Simulation summary

Crystal  Case  Functional  Remark  r(N-Cu) at the TS, bond formed [Å]  r(H-Cl) at the TS, bond formed [Å]  Hydrogen-nitrogen distance in the transition-state geometry, for the bond that breaks [Å]  Cl-Cu distance at the transition state, a bond that the reaction breaks, shorter of two [Å]  Cl-Cu distance at the transition state, a bond that the reaction breaks, longer of two [Å]  Lower bound on the magnitude of the transition-state imaginary frequency [cm⁻¹]
CuCl$_2$(001)  ligand transfer Cl* + H(Me2amd) → Me2amd* + HCl (Me2amd = N,N'-dimethylacetamidinate), which hands Me2amd to a top Cu atom (originally bonded to 4 Cl), lateral cell area of 1.67 nm²  r2SCAN+rVV10  a lower magnetic state may exist; its electronic state is in doubt; the saddle may be that of another motion  1.96  1.29  2.56  3.29  3.33  186